Simulation summary

| Compound | Case | Functional | Remark | Result |
|---|---|---|---|---|
| Si(100)-(2×1) with the dangling bond of every dimer atom saturated by one Cl | I atom (bonded to Si of the surface) of reacted SiH2I2 (split into ClH2ISi (with Cl from the slab, with no bond to the surface) and I (on Si)), at a coverage of 0.85/nm² | r²SCAN ΔSCF on r²SCAN+rVV10 geometries | not checked against measurements; other products may be lower | chemical shift ΔEb of the iodine 3d5/2 binding energy relative to iodine bonded to silicon in SiH₂I₂ vapour -1.64 eV; initial-state contribution to the I 3d5/2 core-level shift relative to I bonded to Si in gas-phase SiH₂I₂ 0.32 eV; core-hole screening part of the I 3d5/2 CLS relative to I bonded to Si in an isolated SiH₂I₂ molecule -1.96 eV |
| hydroxylated m-HfO₂(1̄11) slab with 2.3 singly coordinated and 2.3 bridge-bonded OH groups per nm² of surface | I atom (bonded to Hf) of intact adsorbed HfI4, at a coverage of 0.76/nm² | r²SCAN ΔSCF on r²SCAN+rVV10 geometries | not checked against measurements; at best metastable, as a reacted form is lower; a bond of the surface opens | chemical shift ΔEb of the iodine 3d5/2 binding energy relative to iodine bonded to hafnium in HfI₄ vapour -1.53 eV; initial-state contribution to the I 3d5/2 core-level shift relative to I bonded to Hf in gas-phase HfI₄ -0.63 eV; core-hole screening part of the I 3d5/2 CLS relative to I bonded to Hf in an isolated HfI₄ molecule -0.90 eV |
| amorphous SiO2 with 4.1 Si-CH3 per nm² | I atom (bonded to Hf; one of 4 alike) of intact adsorbed HfI4, coverage 0.69 per nm² | r²SCAN ΔSCF on r²SCAN+rVV10 geometries | not checked against measurements; one small patch, and a learned potential made the glass; at best metastable, as a reacted form is lower | chemical shift ΔEb of the iodine 3d5/2 binding energy relative to iodine bonded to hafnium in HfI₄ vapour -2.51 eV; initial-state contribution to the I 3d5/2 core-level shift relative to I bonded to Hf in gas-phase HfI₄ -1.81 eV; core-hole screening part of the I 3d5/2 CLS relative to I bonded to Hf in an isolated HfI₄ molecule -0.70 eV |
| Ru(0001), with a full layer of H in fcc hollows | I atom (bonded to 3 Ru of the surface) of reacted SiI4 (split into I3Si (on Ru) and I (on Ru)), coverage 0.99 per nm² | r²SCAN ΔSCF on r²SCAN+rVV10 geometries | not checked against measurements; other products may be lower | ΔBE(I 3d5/2) vs. I bonded to Si in SiI₄(g) (adsorbate-free surface work function Φ added) -2.04 eV; I 3d5/2 CLS in the initial-state approximation, relative to I bonded to Si in gas-phase SiI₄, after addition of the adsorbate-free slab's work function 0.83 eV; final-state component ΔE_final of the I 3d5/2 shift from I bonded to Si in SiI₄ gas, after addition of the work function of the surface without adsorbate -2.87 eV |
| non-crystalline Al₂O₃ carrying 7.2 OH per nm² of surface | I atom (bonded to Si) of intact adsorbed SiI4, at a coverage of 0.90/nm² | r²SCAN ΔSCF on r²SCAN+rVV10 geometries | not checked against measurements; one small patch, and a learned potential made the glass; the surface is metastable, as it has a lower form; at best metastable, as a reacted form is lower | chemical shift ΔEb of the iodine 3d5/2 binding energy relative to iodine bonded to silicon in SiI₄ vapour -3.03 eV; initial-state contribution to the I 3d5/2 core-level shift relative to I bonded to Si in gas-phase SiI₄ -2.11 eV; core-hole screening part of the I 3d5/2 CLS relative to I bonded to Si in an isolated SiI₄ molecule -0.92 eV |
| uncovered (111) face of iridium | I atom (in HfI3; bonded to Hf, and to Ir of the surface; one of 3 alike) of reacted HfI4 (split into HfI3 (on Ir) and I (on Ir)), at a coverage of 0.98/nm² | RPBE ΔSCF on r²SCAN+rVV10 geometries | not checked against measurements; other products may be lower | ΔBE(I 3d5/2) vs. I bonded to Hf in HfI₄(g) (adsorbate-free surface work function Φ added) -1.40 eV |
| β-Si3N4(0001) with 6.0 NH2 and 6.0 NH per nm² | I atom (bonded to Si) of intact adsorbed SiH2I2, coverage 0.67 per nm² | r²SCAN ΔSCF on r²SCAN+rVV10 geometries | not checked against measurements | chemical shift ΔEb of the iodine 3d5/2 binding energy relative to iodine bonded to silicon in SiH₂I₂ vapour -2.72 eV; initial-state contribution to the I 3d5/2 core-level shift relative to I bonded to Si in gas-phase SiH₂I₂ -1.75 eV; core-hole screening part of the I 3d5/2 CLS relative to I bonded to Si in an isolated SiH₂I₂ molecule -0.97 eV |
| bare (010) surface of NiSi (space group Pnma, b < a and b < c) | I atom (bonded to Si, and to Si of the surface) of intact adsorbed SiH2I2, at a coverage of 0.89/nm² | RPBE ΔSCF on r²SCAN+rVV10 geometries | not checked against measurements; the thin slab distorts; the surface is metastable, as it has a lower form; partly dissociated, with a bond stretched by over 18%; at best metastable, as a reacted form is lower | ΔBE(I 3d5/2) vs. I bonded to Si in SiH₂I₂(g) (adsorbate-free surface work function Φ added) -2.15 eV |